Within AM05, PbSn4S5 (I4) is found to have an electron effective mass of 0.19 m_e. Pb4TeSO10 (Cm) was studied in HSE, where its electron effective mass equals 0.54 m_e.